* PdAg3F6 (P21/c): r2SCAN largest atomic moment 0.63 μB, magnetisation 0.08 T, lead of parallel spins over the best other order 2 meV per magnetic atom
* Pt3PdNi4 (P4mm): r2SCAN largest atomic moment 1.03 μB, magnetisation 0.53 T, size of the spin polarisation at Fermi level 61 %, lead of parallel spins over the best other order 6 meV per magnetic atom
* Sn23CoGe8Te32 (Cm): r²SCAN+rVV10 largest atomic moment 2.35 μB, magnetisation 0.00 T, size of the spin polarisation at Fermi level 41 %, lead of parallel spins over the best other order -10 meV per magnetic atom
* Zr6Co16Ge7 (Fm-3m): r2SCAN largest atomic moment 1.37 μB, magnetisation 0.00 T, size of the spin polarisation at Fermi level 0.00 %, lead of parallel spins over the best other order -43 meV per magnetic atom
* Rh15NbCo8S32 (Cm): r2SCAN largest atomic moment 2.13 μB, magnetisation 0.02 T, lead of parallel spins over the best other order -61 meV per magnetic atom
* Gd2Ni3Si (P63/mmc): r²SCAN+rVV10 (remark: the magnetic order is undecided) largest atomic moment 7.07 μB, magnetisation 0.00 T, size of the spin polarisation at Fermi level 0.00 %, lead of parallel spins over the best other order -4 meV per magnetic atom
* Cr2HgMg28CaO32 (Fmmm): HSE06 (remark: the magnetic order is undecided) largest atomic moment 3.03 μB, magnetisation 0.00 T, lead of parallel spins over the best other order -9 meV per magnetic atom
* Fe2O5Te (P21/c): r²SCAN+U largest atomic moment 3.95 μB, magnetisation 0.00 T, lead of parallel spins over the best other order -128 meV per magnetic atom
* AuGdTe2 (P-421m): r²SCAN+rVV10 (remark: the magnetic order is undecided) largest atomic moment 7.02 μB, magnetisation 0.00 T, lead of parallel spins over the best other order -1 meV per magnetic atom
* RhSc16Pt15O56 (R-3m): r2SCAN (remark: the magnetic order is undecided) largest atomic moment 0.51 μB, magnetisation 0.01 T
* Cr7Ba8AsF40 (P1): r²SCAN+U (remark: the magnetic order is undecided) largest atomic moment 2.38 μB, magnetisation 0.04 T, lead of parallel spins over the best other order -1 meV per magnetic atom
* MnVTe3 (P21/m): r²SCAN+rVV10 largest atomic moment 4.01 μB, magnetisation 0.55 T, size of the spin polarisation at Fermi level 93 %, lead of parallel spins over the best other order 34 meV per magnetic atom
* IrNd2La (Pnma): r²SCAN+rVV10 (remark: 4f moments left out; the magnetic order is undecided) largest atomic moment 0.05 μB, magnetisation 0.05 T, size of the spin polarisation at Fermi level 8 %
* Ni7O8 (Fm-3m): r²SCAN+U largest atomic moment 1.66 μB, magnetisation 0.00 T, lead of parallel spins over the best other order -107 meV per magnetic atom
* ZrFeIr (Imma): r2SCAN largest atomic moment 2.79 μB, magnetisation 0.00 T, size of the spin polarisation at Fermi level 0.00 %, lead of parallel spins over the best other order -10 meV per magnetic atom
* Y24Cu7NiO48 (P-1): r²SCAN+U (remark: the magnetic order is undecided) largest atomic moment 0.95 μB, magnetisation 0.01 T, lead of parallel spins over the best other order 0.0 meV per magnetic atom